DFT results

Calculations on Ti4PtN3 (space group P63/mmc, #194) with DFT-r2SCAN yield a bulk modulus of 258 GPa.
With DFT-r2SCAN, we obtain for chalcopyrite copper thiogallate a density of 4.41 g/cm³, an energy above competing phases of -68 meV/atom and a cohesive energy of 3.87 eV/atom. Experimentally, it has a density of 4.37 g/cm³ (gallite, X-ray density).
With the Bethe-Salpeter equation for an X-ray absorption spectrum (on r²SCAN's bands), we obtain for nitrosyl hexafluorophosphate (space group P-1, #2) a cross-section at the first peak of the O K edge by the Bethe-Salpeter equation of 10.11 Mb.
Calculations on SnY2Ca (space group P4/mmm, #123) (spin-orbit: if heavy) with Eliashberg theory (on r²SCAN's linear response, with PBEsol's spin-orbit correction) yield a coherence length without defects in r2SCAN, with any correction for spin-orbit coupling of 644 nm and a product of λ and the phonons' mean square energy in r2SCAN, with any correction for spin-orbit coupling of 79 meV².
Calculations on MgHf2Co2CuSb3 (space group P3m1) with DFT-r2SCAN yield a shear modulus of 74 GPa and a Young's modulus of 184 GPa.
Calculations on CaPtSn2O6 (space group Cmmm) with r²SCAN, quasi-harmonic to first order yield a mean linear thermal expansion at 300 K by r2SCAN of 6.0 10⁻⁶/K, a mean linear thermal expansion from 300 to 1000 K by r2SCAN of 7.4 10⁻⁶/K, a mean Grüneisen parameter at 300 K by r2SCAN of 1.22 and a thermal pressure coefficient at 300 K by r2SCAN of 3.05 MPa/K.
Calculations on scheelite-type sodium metaperiodate with r²SCAN+rVV10 yield a net magnetic moment of 0.0 μB/atom.
Calculations on Sn2Li2S3 (space group C2/m, #12) with DFT-HSE06 yield a calculated band gap of 0.7 eV.
With DFT-r2SCAN, we obtain for the (-1 1 3) face of Zr7Mg2O16 (space group P-1, #2) a surface energy of 1.1 J/m2.
Calculations on Ti3Lu4O12 (space group P1, #1) (temperature: 300) with DFT-HSE06 yield a lattice thermal conductivity in its best direction at 300 K by the Boltzmann equation in HSE06 of 4.96 W/(m K), a mean lattice thermal conductivity with one isotope of each element at 300 K by the Boltzmann equation in HSE06 of 4.41 W/(m K), a share of the heat-carrying phonons' scattering that is by four-phonon collisions at 300 K by the Boltzmann equation in HSE06 of 4.2 %, a free path beyond which half of the heat is carried at 300 K by the Boltzmann equation in HSE06 of 48.3 nm, a lattice thermal conductivity along a at 300 K by the Boltzmann equation in HSE06 of 4.56 W/(m K) and a lattice thermal conductivity along b at 300 K by the Boltzmann equation in HSE06 of 4.58 W/(m K).
Calculations on ZnMg2O3 (space group Immm, #71) (temperature: 300, grain: 20) with Boltzmann equation in r²SCAN yield a mean lattice thermal conductivity at 300 K by the Boltzmann equation in r2SCAN of 17.30 W/(m K), a lattice thermal conductivity in its worst direction at 300 K by the Boltzmann equation in r2SCAN of 15.74 W/(m K), a ratio of the best direction's lattice thermal conductivity to the worst's at 300 K by the Boltzmann equation in r2SCAN of 1.26, a mean width of the phonons, as a share of their frequency, at 300 K by the Boltzmann equation in r2SCAN of 1.92 %, a share of the lattice thermal conductivity that is tunnelling between modes at 300 K by the Boltzmann equation in r2SCAN of 3.07 % and a mean lattice thermal conductivity in r2SCAN at 300 K in grains of 20 nm of 5.6 W/(m K).
Calculations on Ti2MnZnO6 (space group R32, #155) with r²SCAN+U yield a largest atomic moment of 4.06 μB, a magnetisation of 0.00 T and a lead of parallel spins over the best other order of -9.2 meV per magnetic atom.
Calculations on YB (space group R-3m, #166) (start: r²SCAN) with G0W0@r²SCAN yield a quasiparticle weight Z at the Fermi level by G0W0 from r2SCAN of 0.66, a narrowing of the bands at the Fermi level by G0W0 from r2SCAN of 5 % and an occupied bandwidth by G0W0 from r2SCAN of 10.68 eV.
With r²SCAN+rVV10, we obtain for dipotassium pentaselenide (space group P212121, #19) a volume of 29 Å³/atom.
Calculations on SnBa2SbO6 (space group R3m, #160) with r²SCAN+rVV10 yield a width of the hyperbolic range of photon energy of 0.00 eV, a chroma C* of 45, a lightness L* of 65, a redness a* of -12, a yellowness b* of 43 and a share of sunlight that a flat surface absorbs of 79 %.
Calculations on CeThON2 (space group P3m1) with DFT-r2SCAN yield a net magnetic moment of 0.0 μB/atom.
With DFT-r2SCAN, we obtain for lithium metagallate (space group Pna21, #33) a shear modulus of 50 GPa and a Young's modulus of 129 GPa.
With DFT-PBEsol, we obtain for the (1 0 3) face of Sc4ZnGe3O4 (space group P-4m2, #115) a surface energy of 1.0 J/m2.
With r²SCAN+rVV10, we obtain for the (11-20) face of beryllium telluride (space group P63mc, #186) an ionization energy of 5.6 eV.
Calculations on LaNb3O6 (space group P63/mcm) with DFT-HSE06 yield a volume of 13 Å³/atom.
Calculations on MgRhIn (space group P42/mmc) (spin-orbit: if heavy) with DFT-r2SCAN yield a phonon-limited resistivity at 300 K along the best direction in r2SCAN, with any correction for spin-orbit coupling of 4.55 μΩ cm, a ratio of the highest to the lowest resistivity by direction in r2SCAN, with any correction for spin-orbit coupling of 2.78, a phonon-limited resistivity at 77 K by Ziman's formula in r2SCAN, with any correction for spin-orbit coupling of 0.97 μΩ cm, a rise of the phonon-limited resistivity with temperature at 300 K in r2SCAN, with any correction for spin-orbit coupling of 0.359 % per K, a Drude lifetime of the electrons at 300 K of 23.1 fs and a plasma energy in r2SCAN of 6.05 eV.
Calculations on BaGeSi (space group Pmn21, #31) (temperature: 300) with DFT-r2SCAN yield a lattice thermal conductivity along c at 300 K by the Boltzmann equation in r2SCAN of 1.12 W/(m K).
Calculations on W4Sn3S11 (space group P-3, #147) with r²SCAN+rVV10 yield a volume of 22 Å³/atom.
Calculations on ordered GaSe0.5S0.5 (space group P63mc, #186) with TASK yield a calculated excess of the least direct gap over the band gap in TASK of 0.29 eV.